Q: What does HSE give for substitutional chromium on the indium site in ZB InP (remark: this method missed its lab check on levels)?
A: The PL FWHM (300 K, hole capture, initial charge -1) is 0.23 eV.

Q: What does r2SCAN+SOC give for C14 ZrOs2 (r2SCAN structure)?
A: The Sharvin conductance per unit area through the (0001) plane is 0.458 ×10¹⁵ S/m², the Sharvin conductance per unit area through the (10-10) plane is 0.299 ×10¹⁵ S/m², the Sharvin conductance per unit area through the (11-20) plane is 0.302 ×10¹⁵ S/m² and the Sharvin conductance per unit area through the (10-11) plane is 0.367 ×10¹⁵ S/m².